Q: What does r2SCAN+rVV10 give for Y₈Ge₃AsTe₃ (R3̄m)?
A: The As quadrupolar coupling magnitude is 7.95 MHz, the highest As NQR frequency is 3.97 MHz, the main component V_zz of the EFG tensor at Te is -3.11 ×10²¹ V/m² and the electric field gradient asymmetry η at the tellurium nucleus is 0.95.

Task: estimate the r2SCAN meta-GGA result for BaPdGaAl (R3m).
Answer: Pd quadrupolar coupling magnitude 88.0 MHz, highest Pd NQR frequency 26.4 MHz, main component V_zz of the EFG tensor at Ga 6.92 ×10²¹ V/m², electric field gradient asymmetry η at the gallium nucleus 0.00, Ga quadrupolar coupling magnitude 28.6 MHz and highest Ga NQR frequency 14.3 MHz

Q: What does r2SCAN+rVV10 give for KNaZrS₃ (potassium sodium zirconium sulfide) (C2/c)?
A: The Na quadrupolar coupling magnitude is 1.10 MHz, the highest Na NQR frequency is 0.584 MHz, the main component V_zz of the EFG tensor at Zr is -4.27 ×10²¹ V/m², the electric field gradient asymmetry η at the zirconium nucleus is 1, the Zr quadrupolar coupling magnitude is 18.2 MHz and the highest Zr NQR frequency is 4.81 MHz.

Task: estimate the r2SCAN meta-GGA result for Nb2Pd9Sb (P4/mmm).
Answer: Sb quadrupolar coupling magnitude 16.2 MHz and highest Sb NQR frequency 4.86 MHz

Q: What does r2SCAN+rVV10 give for Rb₂Cr₂TiSe₆ (rubidium chromium titanium selenide) (C2/m)?
A: The Cr quadrupolar coupling magnitude is 1.05 MHz, the highest Cr NQR frequency is 0.527 MHz, the main component V_zz of the EFG tensor at Ti is 0.26 ×10²¹ V/m², the electric field gradient asymmetry η at the titanium nucleus is 0.99, the Ti quadrupolar coupling magnitude is 1.53 MHz and the highest Ti NQR frequency is 0.293 MHz.

Task: estimate the r2SCAN meta-GGA result for Hf₂NiN (hafnium nickel nitride) (Cmcm).
Answer: N quadrupolar coupling magnitude 0.651 MHz and highest N NQR frequency 0.597 MHz

Task: estimate the r2SCAN+rVV10 result for Rb3CaGe2Cl9 (P-3m1).
Answer: Ge quadrupolar coupling magnitude 0.579 MHz and highest Ge NQR frequency 0.096 MHz

Task: estimate the r2SCAN meta-GGA result for TiNiRhGa intermetallic (I4̄m2).
Answer: Ga quadrupolar coupling magnitude 5.59 MHz and highest Ga NQR frequency 2.80 MHz

Q: What does r2SCAN meta-GGA give for Ta₄VGe₃ (tantalum vanadium germanide) (I4/mcm)?
A: The V quadrupolar coupling magnitude is 6.34 MHz and the highest V NQR frequency is 1.36 MHz.

Task: estimate the r2SCAN meta-GGA result for Y₆Ni₂N (yttrium nickel nitride) (P2₁/c).
Answer: N quadrupolar coupling magnitude 0.317 MHz and highest N NQR frequency 0.259 MHz

Task: estimate the r2SCAN meta-GGA result for CaMgGa intermetallic (Pnma).
Answer: Mg quadrupolar coupling magnitude 2.31 MHz, highest Mg NQR frequency 0.661 MHz, main component V_zz of the EFG tensor at Ga 3.32 ×10²¹ V/m², electric field gradient asymmetry η at the gallium nucleus 0.72, Ga quadrupolar coupling magnitude 13.7 MHz and highest Ga NQR frequency 7.44 MHz

Q: What does r2SCAN meta-GGA give for SrAu₅Ga intermetallic (I4̄m2)?
A: The Ga quadrupolar coupling magnitude is 16.9 MHz and the highest Ga NQR frequency is 8.47 MHz.